Simulation summary

Crystal & System & Functional & Remark & Result \\
\hline
Si2=N• dangling bond near the Si$_{3}$N$_{4}$/Si(111) interface & 0.8 Å into the amorphous Si3N4 from interface 1 & HSE & one site in one model; the glass itself may hold the carrier; this method missed its lab check & E(0/-1) − E$_{V}$, with E$_{V}$ of Si 0.21 eV; trap level depth E$_{c}$ − E$_{t}$ for the 0/-1 transition, relative to E$_{c}$ of silicon 0.92 eV; (0/-1) charge transition level above the VBM of amorphous Si$_{3}$N$_{4}$ 1.70 eV; trap depth below the conduction band of amorphous Si$_{3}$N$_{4}$, 0/-1 transition 2.75 eV \\
regular silicon-silicon bond with extra oxygen close to the interface between SiO$_{2}$ and Si(001) (model 3) & 1.6 Å into the Si from interface 1 & TASK & one site in one model; one charge is only metastable; the same calculation in HSE06 missed its lab check & E(+1/0) − E$_{V}$, with E$_{V}$ of Si -1.82 eV \\